DFT results

r²SCAN gives Ag<sub>2</sub>CdSiTe<sub>2</sub>Se<sub>2</sub> (P1, triclinic) an E<sub>f</sub> of -0.3 eV atom⁻¹.
r²SCAN+rVV10 gives WTe<sub>3</sub>O<sub>12</sub> (R-3, rhombohedral) an E<sub>f</sub> of -1.4 eV atom⁻¹.
r²SCAN predicts that Hf<sub>5</sub>C<sub>4</sub>N (C2/m, monoclinic) has an E<sub>f</sub> of -1.3 eV atom⁻¹.
r²SCAN predicts that ErOsGa<sub>3</sub> (Pm-3m, cubic) has an E<sub>f</sub> of -0.5 eV atom⁻¹.